DFT results

tetragonal Ni8FeCr (P4/n, No. 85), 2/2 superlattice | PBEsol (remark: doubtful) | average DOS within approximately ±0.4 eV of the Fermi level: 1.426 states/eV per atom | spin polarization around the Fermi energy: -18.80 % | max. atomic spin moment ms: 2.570 Bohr magnetons
cubic ordered V3Al0.5Ga0.5 (Pm-3, No. 200), 1/1 superlattice | AM05 | computed energy band gap: 0.0 eV
tetragonal BiMgBaH (P4/nmm, No. 129) | PBEsol | conduction-band effective mass: 0.31 m₀
NbAlCo4 (Pmma), 2 + 2 superlattice | PET-OMat-S (machine-learned potential) | formation enthalpy: -0.2 eV per atom
orthorhombic In2Al2CuNiCo2 (Pmm2, No. 25), 1/1 superlattice | LDA | net spin moment: 0.0 μ_B/atom
monoclinic VTiB2 (P21/m, No. 11), 4/4 superlattice | r2SCAN | atomic volume: 10 Å^3/atom
orthorhombic CdPb2S3 (Immm, No. 71) | PET-OMAD-S (machine-learned potential) | formation enthalpy: -0.5 eV per atom
Ba4Pt2AuZn (P-6m2) | PBEsol | average DOS within approximately ±0.4 eV of the Fermi level: 0.751 states/eV per atom
tetragonal Ga2NiCo (P4/mmm, No. 123), 3/3 superlattice | WC | computed energy band gap: 0.0 eV
rhombohedral Au3K2CsAs2 (R-3m, No. 166) | rSCAN | computed energy band gap: 1.4 eV
rock-salt lead sulfide | PBEsol | mass density: 7.731 g/cm³ | avg. NN distance rNN: 2.951 Å | lattice parameter along the a axis: 5.902 Å | average distance d_avg from S to the 6 nearest atoms: 2.951 Å [lab value: density 7.6 g/cm³ (galena), a = 5.92 Å (NaCl type, 298 K)]
tetragonal ReMnNd2Ge2 (P-4m2, No. 115), 1/1 superlattice | TM | net spin moment: 1.7 μ_B/atom